{"formula": "perovskite YCrO3(1 2 1)", "xc": "DFT (r2SCAN)", "remark": "on (121), C next to Cr, H to Cr and O", "activation energy for CH4 dissociation from the gas phase (this run's DFT functional) [eV]": 0.54, "energy barrier for CH4 dissociation from the molecularly adsorbed state with the chosen functional [eV]": 0.74, "saddle-point energy for dissociating CH4 with the trial's exchange-correlation functional [eV]": 0.54}
{"formula": "Ca4CoO6(11-20)", "sg": "R-3c", "xc": "DFT (r2SCAN)", "remark": "on (11−20), C next to Ca, H to O", "activation energy for CH4 dissociation from the gas phase (this run's DFT functional) [eV]": 1.15, "energy barrier for CH4 dissociation from the molecularly adsorbed state with the chosen functional [eV]": 1.34, "saddle-point energy for dissociating CH4 with the trial's exchange-correlation functional [eV]": 1.15}